Relaxed structures from a DFT study of interstitial Ta at the perfect 60° dislocation in Si (Fd-3m)

They can include metastable forms and reference structures, such as a clean host or a free molecule. Learned potentials proposed many of the starting structures, and made any amorphous part.

The defect in the dipole's cell (Si576Ta, net moment 1 μB), relaxed in r2SCAN:
577
Lattice="18.2425 -18.9558 -1.0481 21.6862 18.9558 0.6063 0 0 15.3992" pbc="T T T"
Si 23.816 -0.4 -0.19
Si 25.956 0.448 -0.199
Si 17.606 -2.758 -0.061
Si 19.831 -16.199 0.011
Si 22.115 -15.401 0.023
Si 22.243 -5.925 0.049
Si 15.462 -3.596 0.007
Si 22.085 -3.56 -0.038
Si 24.293 -2.739 -0.019
Si 15.488 -15.432 0.067
Si 15.636 -13.081 0.135
Si 22.274 -13.033 0.071
Si 17.84 -12.25 0.088
Si 24.547 -12.27 0.111
Si 17.882 -9.891 0.106
Si 24.588 -9.875 0.107
Si 20.092 -9.086 0.081
Si 13.491 -6.835 0.144
Si 20.033 -6.723 0.05
Si 26.834 -6.647 0.119
Si 15.629 -5.949 0.086
Si 29.112 -3.307 0.131
Si 11.299 -3.181 0.14
Si 13.534 -9.153 0.174
Si 26.844 -9.073 0.166
Si 29.09 -5.758 0.185
Si 11.337 -9.885 0.342
Si 31.567 -2.634 0.336
Si 10.895 -0.932 0.33
Si 32.244 -0.323 0.442
Si 9.127 -6.145 0.481
Si 38.814 -0.422 0.516
Si 34.52 0.398 0.516
Si 6.914 -6.79 0.604
Si 9.147 -3.859 0.586
Si 34.955 2.734 0.729
Si 5.01 -2.749 0.759
Si 30.802 3.831 0.891
Si 33.024 6.765 0.879
Si 5.449 -0.412 0.97
Si 7.72 0.311 1.038
Si 1.162 0.413 0.976
Si 30.811 6.118 1
Si 29.058 0.903 1.139
Si 8.406 2.621 1.133
Si 28.598 9.86 1.142
Si 28.646 3.151 1.334
Si 10.843 3.294 1.342
Si 10.841 5.747 1.296
Si 26.441 6.808 1.337
Si 13.086 9.062 1.317
Si 26.4 9.127 1.308
Si 17.672 5.922 1.432
Si 24.295 5.937 1.393
Si 13.093 6.638 1.361
Si 19.886 6.712 1.431
Si 19.837 9.074 1.404
Si 15.342 9.871 1.376
Si 22.05 9.876 1.378
Si 22.1 12.234 1.4
Si 15.388 12.266 1.378
Si 17.668 13.027 1.417
Si 24.308 13.062 1.351
Si 24.483 15.413 1.427
Si 15.618 2.732 1.493
Si 22.306 2.749 1.539
Si 17.824 3.555 1.512
Si 24.456 3.586 1.47
Si 17.853 15.394 1.474
Si 20.141 16.19 1.483
Si 13.97 -0.453 1.673
Si 20.529 -0.409 1.722
Si 27.186 -0.291 1.745
Si 16.107 0.394 1.66
Si 22.708 0.406 1.728
Si 18.763 -15.398 1.946
Si 18.737 -3.568 1.875
Si 25.533 -3.498 1.933
Si 14.364 -2.805 1.925
Si 20.918 -2.758 1.86
Si 16.527 -16.236 1.97
Si 18.928 -13.038 2.002
Si 21.166 -12.238 1.996
Si 21.212 -9.87 2.005
Si 16.787 -9.099 2.036
Si 23.45 -9.08 2.021
Si 16.725 -6.745 2.011
Si 23.408 -6.7 1.983
Si 18.906 -5.928 1.965
Si 25.643 -5.883 2.019
Si 12.358 -3.91 2.045
Si 27.781 -2.608 1.987
Si 14.574 -12.264 2.068
Si 14.605 -9.928 2.095
Si 27.971 -9.918 2.11
Si 30.226 -6.615 2.138
Si 12.429 -6.193 2.122
Si 10.233 -9.168 2.305
Si 32.517 -5.872 2.252
Si 32.646 -3.487 2.296
Si 31.18 0.703 2.269
Si 10.225 -6.867 2.366
Si 35.002 -2.759 2.356
Si 35.514 -0.428 2.44
Si 8.136 -2.953 2.547
Si 37.784 0.382 2.457
Si 5.868 -5.969 2.552
Si 5.954 -3.643 2.649
Si 33.96 3.611 2.672
Si 10.85 -0.9 2.775
Si 31.757 2.929 2.762
Si 34.055 5.941 2.775
Si 2.207 -0.398 2.899
Si 4.492 0.405 2.937
Si 8.575 -0.671 2.958
Si 4.961 2.743 2.994
Si 29.719 6.815 2.977
Si 29.697 9.12 3.037
Si 7.305 3.466 3.059
Si 7.42 5.858 3.092
Si 27.554 6.033 3.243
Si 9.708 6.602 3.196
Si 11.959 9.907 3.22
Si 25.313 9.927 3.227
Si 12.149 2.628 3.321
Si 14.285 5.881 3.306
Si 16.518 6.701 3.346
Si 23.189 6.728 3.316
Si 16.479 9.082 3.313
Si 23.138 9.081 3.294
Si 18.721 9.864 3.328
Si 18.772 12.232 3.341
Si 25.349 12.253 3.261
Si 21.017 13.03 3.334
Si 25.557 2.8 3.41
Si 14.394 3.499 3.384
Si 21.17 3.559 3.443
Si 27.655 3.705 3.372
Si 21.005 5.917 3.361
Si 21.211 15.39 3.393
Si 23.453 16.219 3.373
Si 12.688 0.309 3.502
Si 18.985 2.754 3.458
Si 17.212 -0.419 3.626
Si 19.374 0.406 3.617
Si 23.917 -0.389 3.675
Si 26.086 0.492 3.671
Si 15.474 -3.601 3.848
Si 22.08 -3.556 3.802
Si 17.617 -2.764 3.788
Si 24.29 -2.742 3.815
Si 19.831 -16.195 3.858
Si 15.472 -15.431 3.903
Si 22.111 -15.394 3.87
Si 22.271 -13.029 3.918
Si 17.838 -12.252 3.935
Si 20.09 -9.087 3.927
Si 20.033 -6.722 3.892
Si 15.629 -5.956 3.94
Si 22.242 -5.923 3.889
Si 11.222 -3 3.856
Si 15.629 -13.078 3.973
Si 24.544 -12.266 3.957
Si 17.88 -9.892 3.953
Si 24.585 -9.874 3.954
Si 26.841 -9.075 4.013
Si 13.504 -6.876 4.048
Si 26.827 -6.651 3.969
Si 29.08 -5.76 4.032
Si 29.084 -3.312 3.974
Si 13.538 -9.186 4.053
Si 11.333 -9.91 4.197
Si 31.519 -2.637 4.224
Si 32.075 -0.303 4.217
Si 9.136 -6.1 4.319
Si 34.42 0.41 4.331
Si 6.924 -6.764 4.446
Si 9.14 -3.801 4.413
Si 38.826 -0.427 4.366
Si 5.034 -2.75 4.619
Si 34.929 2.735 4.564
Si 33.013 6.737 4.738
Si 1.151 0.419 4.816
Si 30.811 3.767 4.777
Si 5.551 -0.424 4.857
Si 30.802 6.068 4.865
Si 7.891 0.289 4.974
Si 8.439 2.627 4.992
Si 28.601 9.883 4.985
Si 10.847 5.752 5.149
Si 26.429 6.845 5.132
Si 26.397 9.157 5.129
Si 10.858 3.302 5.199
Si 24.294 5.944 5.235
Si 13.096 6.642 5.21
Si 13.086 9.067 5.165
Si 15.34 9.875 5.231
Si 22.051 9.876 5.227
Si 22.102 12.236 5.247
Si 15.382 12.269 5.239
Si 24.314 13.059 5.21
Si 15.608 2.729 5.341
Si 28.728 2.957 5.329
Si 24.441 3.592 5.32
Si 17.67 5.916 5.285
Si 19.885 6.708 5.283
Si 19.838 9.073 5.252
Si 17.665 13.024 5.27
Si 17.858 15.389 5.317
Si 24.497 15.413 5.277
Si 20.141 16.187 5.324
Si 22.295 2.755 5.379
Si 17.822 3.547 5.364
Si 13.839 -0.5 5.496
Si 20.536 -0.41 5.549
Si 16.004 0.381 5.495
Si 22.7 0.412 5.541
Si 18.735 -3.572 5.724
Si 20.91 -2.76 5.702
Si 27.232 -0.297 5.674
Si 16.518 -16.228 5.812
Si 18.759 -15.401 5.793
Si 21.162 -12.244 5.846
Si 23.387 -6.713 5.829
Si 18.913 -5.93 5.813
Si 12.29 -3.741 5.809
Si 25.476 -3.521 5.772
Si 14.372 -2.809 5.762
Si 27.698 -2.629 5.785
Si 18.924 -13.041 5.851
Si 14.592 -12.278 5.924
Si 21.204 -9.876 5.853
Si 16.792 -9.097 5.886
Si 23.44 -9.092 5.869
Si 16.733 -6.743 5.86
Si 12.382 -6.067 5.938
Si 25.618 -5.904 5.867
Si 14.623 -9.953 5.955
Si 27.966 -9.916 5.959
Si 30.215 -6.604 5.991
Si 10.237 -9.15 6.146
Si 32.504 -5.84 6.105
Si 10.218 -6.847 6.206
Si 32.671 -3.45 6.181
Si 35.021 -2.743 6.193
Si 35.492 -0.407 6.253
Si 37.775 0.39 6.285
Si 31.4 0.626 6.253
Si 5.885 -5.963 6.407
Si 8.192 -2.952 6.42
Si 29.113 0.851 6.414
Si 5.991 -3.632 6.512
Si 34.007 3.619 6.54
Si 31.822 2.919 6.644
Si 34.072 5.945 6.631
Si 2.19 -0.394 6.724
Si 4.455 0.417 6.744
Si 4.96 2.748 6.833
Si 29.708 6.84 6.815
Si 8.775 -0.727 6.915
Si 7.305 3.48 6.898
Si 7.417 5.866 6.936
Si 29.7 9.14 6.877
Si 9.706 6.608 7.043
Si 27.579 3.87 7.134
Si 27.506 6.156 7.058
Si 23.143 9.083 7.145
Si 11.955 9.915 7.066
Si 25.329 9.904 7.086
Si 25.366 12.242 7.115
Si 12.152 2.597 7.18
Si 25.548 2.803 7.244
Si 14.391 3.489 7.237
Si 14.282 5.876 7.157
Si 21.013 5.917 7.212
Si 16.515 6.698 7.197
Si 23.198 6.73 7.167
Si 16.48 9.081 7.161
Si 18.722 9.86 7.175
Si 18.774 12.226 7.187
Si 21.017 13.026 7.181
Si 21.223 15.384 7.225
Si 23.451 16.223 7.207
Si 18.99 2.752 7.309
Si 21.176 3.557 7.297
Si 17.212 -0.416 7.442
Si 12.751 0.283 7.425
Si 19.386 0.404 7.448
Si 23.802 -0.399 7.507
Si 25.936 0.461 7.496
Si 22.053 -3.564 7.647
Si 17.613 -2.759 7.634
Si 19.833 -16.2 7.706
Si 22.114 -15.407 7.719
Si 20.026 -6.725 7.745
Si 22.231 -5.929 7.74
Si 15.467 -3.597 7.705
Si 24.246 -2.744 7.658
Si 15.509 -15.414 7.769
Si 15.644 -13.07 7.835
Si 22.266 -13.043 7.769
Si 24.535 -12.286 7.809
Si 17.846 -12.245 7.787
Si 17.882 -9.888 7.804
Si 24.564 -9.9 7.806
Si 20.09 -9.087 7.778
Si 13.492 -6.837 7.843
Si 26.749 -6.708 7.83
Si 15.631 -5.95 7.785
Si 28.747 -3.432 7.788
Si 11.299 -3.181 7.84
Si 13.534 -9.155 7.874
Si 26.812 -9.111 7.864
Si 28.958 -5.832 7.857
Si 11.336 -9.888 8.042
Si 10.895 -0.932 8.03
Si 9.127 -6.145 8.181
Si 31.811 -2.575 8.207
Si 38.828 -0.418 8.206
Si 32.335 -0.278 8.195
Si 34.577 0.446 8.228
Si 6.913 -6.789 8.303
Si 9.146 -3.859 8.287
Si 34.984 2.765 8.436
Si 5.003 -2.748 8.454
Si 30.793 3.827 8.597
Si 33.021 6.762 8.579
Si 5.445 -0.412 8.667
Si 7.717 0.311 8.736
Si 1.171 0.414 8.669
Si 30.806 6.115 8.7
Si 8.405 2.621 8.831
Si 28.597 9.861 8.84
Si 29.057 0.868 8.856
Si 28.641 3.123 9.035
Si 10.843 3.294 9.04
Si 10.841 5.749 8.993
Si 26.441 6.807 9.034
Si 13.095 9.07 8.999
Si 26.4 9.127 9.007
Si 24.308 13.064 9.049
Si 17.674 5.919 9.132
Si 24.294 5.937 9.093
Si 13.092 6.64 9.058
Si 19.888 6.712 9.13
Si 19.838 9.075 9.101
Si 15.346 9.883 9.078
Si 22.05 9.877 9.076
Si 22.1 12.236 9.096
Si 15.383 12.283 9.071
Si 17.674 13.024 9.115
Si 17.915 15.386 9.131
Si 24.474 15.416 9.117
Si 15.619 2.73 9.193
Si 22.303 2.75 9.238
Si 17.826 3.553 9.213
Si 24.453 3.586 9.17
Si 20.181 16.192 9.16
Si 13.972 -0.455 9.373
Si 20.524 -0.41 9.422
Si 27.15 -0.296 9.425
Si 16.109 0.392 9.361
Si 22.7 0.407 9.426
Si 18.779 -15.393 9.646
Si 18.735 -3.568 9.577
Si 25.391 -3.54 9.627
Si 14.369 -2.806 9.625
Si 20.914 -2.759 9.563
Si 16.551 -16.221 9.671
Si 18.931 -13.036 9.702
Si 21.165 -12.243 9.696
Si 21.201 -9.878 9.705
Si 16.789 -9.097 9.736
Si 23.433 -9.097 9.721
Si 16.726 -6.744 9.711
Si 23.367 -6.721 9.684
Si 18.907 -5.928 9.665
Si 25.586 -5.913 9.724
Si 12.361 -3.91 9.745
Si 27.552 -2.644 9.674
Si 14.576 -12.26 9.768
Si 14.607 -9.925 9.795
Si 27.969 -9.909 9.808
Si 30.158 -6.602 9.845
Si 12.431 -6.192 9.821
Ta 30.214 -3.984 9.756
Si 32.56 -5.794 9.948
Si 10.234 -9.168 10.005
Si 32.982 -3.443 10.036
Si 31.188 0.711 9.979
Si 10.226 -6.867 10.066
Si 35.241 -2.738 10.066
Si 35.584 -0.39 10.144
Si 8.13 -2.952 10.246
Si 37.832 0.401 10.159
Si 5.867 -5.967 10.252
Si 5.946 -3.641 10.348
Si 33.963 3.618 10.375
Si 10.849 -0.899 10.474
Si 31.756 2.937 10.467
Si 34.056 5.946 10.476
Si 2.207 -0.397 10.599
Si 4.493 0.406 10.637
Si 8.572 -0.67 10.657
Si 4.962 2.744 10.694
Si 29.716 6.819 10.676
Si 29.696 9.123 10.736
Si 7.307 3.467 10.759
Si 7.421 5.86 10.792
Si 27.552 6.033 10.939
Si 9.714 6.606 10.896
Si 11.982 9.905 10.911
Si 25.311 9.929 10.926
Si 12.149 2.629 11.021
Si 14.285 5.885 11.004
Si 16.519 6.702 11.044
Si 23.19 6.727 11.018
Si 16.482 9.083 11.01
Si 23.137 9.081 10.995
Si 18.724 9.864 11.026
Si 18.778 12.231 11.038
Si 25.348 12.256 10.959
Si 21.021 13.031 11.033
Si 25.552 2.797 11.11
Si 14.394 3.5 11.082
Si 21.171 3.56 11.144
Si 27.649 3.705 11.064
Si 21.005 5.918 11.062
Si 21.219 15.39 11.092
Si 23.457 16.22 11.073
Si 12.688 0.309 11.201
Si 18.987 2.753 11.159
Si 17.213 -0.42 11.328
Si 19.375 0.405 11.32
Si 23.906 -0.391 11.373
Si 26.073 0.487 11.362
Si 22.057 -3.557 11.521
Si 17.621 -2.764 11.494
Si 24.259 -2.744 11.541
Si 19.836 -16.195 11.563
Si 15.487 -15.42 11.601
Si 22.113 -15.398 11.572
Si 22.267 -13.035 11.62
Si 17.842 -12.249 11.636
Si 20.089 -9.087 11.63
Si 20.027 -6.723 11.598
Si 15.632 -5.955 11.641
Si 22.234 -5.924 11.6
Si 15.478 -3.6 11.551
Si 11.221 -3 11.554
Si 15.635 -13.071 11.673
Si 24.537 -12.277 11.658
Si 17.881 -9.89 11.655
Si 24.57 -9.891 11.654
Si 26.821 -9.1 11.714
Si 13.506 -6.874 11.749
Si 26.769 -6.693 11.659
Si 28.805 -3.378 11.657
Si 13.54 -9.184 11.754
Si 28.989 -5.83 11.771
Si 31.689 -2.623 11.811
Si 11.335 -9.906 11.898
Si 32.138 -0.299 11.885
Si 9.135 -6.1 12.018
Si 34.455 0.435 12.024
Si 6.923 -6.762 12.145
Si 9.138 -3.801 12.11
Si 38.842 -0.422 12.077
Si 5.028 -2.75 12.322
Si 34.95 2.75 12.262
Si 33.015 6.742 12.438
Si 1.161 0.421 12.523
Si 30.808 3.784 12.473
Si 5.547 -0.424 12.559
Si 30.802 6.081 12.565
Si 7.888 0.289 12.675
Si 8.438 2.627 12.693
Si 28.6 9.885 12.684
Si 10.847 5.753 12.85
Si 26.428 6.847 12.829
Si 26.396 9.159 12.827
Si 10.858 3.302 12.899
Si 24.295 5.941 12.937
Si 13.095 6.645 12.907
Si 13.095 9.076 12.872
Si 15.346 9.883 12.923
Si 22.051 9.878 12.928
Si 22.102 12.238 12.949
Si 15.386 12.281 12.935
Si 24.314 13.06 12.911
Si 15.608 2.731 13.041
Si 28.723 2.976 13.021
Si 24.444 3.586 13.025
Si 17.671 5.916 12.983
Si 19.886 6.709 12.984
Si 19.837 9.074 12.953
Si 17.677 13.022 12.968
Si 24.489 15.415 12.984
Si 20.191 16.19 13.048
Si 22.296 2.755 13.082
Si 17.822 3.547 13.064
Si 17.934 15.379 13.064
Si 13.839 -0.499 13.196
Si 16.003 0.382 13.195
Si 22.703 0.412 13.245
Si 20.539 -0.41 13.255
Si 18.735 -3.571 13.436
Si 20.911 -2.759 13.424
Si 27.237 -0.291 13.358
Si 16.518 -16.229 13.513
Si 18.759 -15.401 13.496
Si 21.164 -12.242 13.548
Si 23.394 -6.707 13.536
Si 18.913 -5.93 13.52
Si 12.288 -3.74 13.507
Si 25.503 -3.513 13.485
Si 14.371 -2.808 13.462
Si 18.925 -13.041 13.553
Si 14.593 -12.277 13.624
Si 21.207 -9.874 13.556
Si 16.792 -9.096 13.588
Si 23.445 -9.088 13.572
Si 16.733 -6.742 13.563
Si 12.382 -6.065 13.637
Si 25.628 -5.896 13.576
Si 27.739 -2.611 13.591
Si 14.623 -9.952 13.656
Si 27.968 -9.916 13.659
Si 30.225 -6.618 13.688
Si 10.237 -9.148 13.846
Si 32.512 -5.859 13.798
Si 32.678 -3.474 13.796
Si 10.218 -6.845 13.905
Si 35.021 -2.751 13.899
Si 35.489 -0.412 13.949
Si 31.395 0.634 13.904
Si 37.773 0.389 13.991
Si 5.885 -5.963 14.108
Si 8.192 -2.952 14.119
Si 29.111 0.87 14.089
Si 5.991 -3.633 14.213
Si 34.007 3.62 14.234
Si 31.822 2.922 14.328
Si 34.073 5.946 14.331
Si 2.191 -0.393 14.434
Si 4.456 0.417 14.45
Si 4.961 2.749 14.537
Si 29.708 6.844 14.517
Si 8.775 -0.728 14.614
Si 7.306 3.48 14.601
Si 7.418 5.866 14.638
Si 29.7 9.144 14.577
Si 9.707 6.607 14.746
Si 27.578 3.882 14.831
Si 27.504 6.165 14.757
Si 23.143 9.083 14.845
Si 11.959 9.908 14.775
Si 25.329 9.903 14.786
Si 25.366 12.241 14.816
Si 12.151 2.598 14.879
Si 14.39 3.491 14.935
Si 14.281 5.878 14.856
Si 21.013 5.917 14.913
Si 16.514 6.699 14.893
Si 23.199 6.73 14.867
Si 16.48 9.082 14.858
Si 18.722 9.86 14.879
Si 18.775 12.226 14.892
Si 21.018 13.026 14.885
Si 23.454 16.223 14.925
Si 18.99 2.754 15.01
Si 25.558 2.797 14.951
Si 21.176 3.557 14.998
Si 21.228 15.384 14.96
Si 17.212 -0.414 15.143
Si 12.75 0.283 15.124
Si 19.387 0.406 15.15
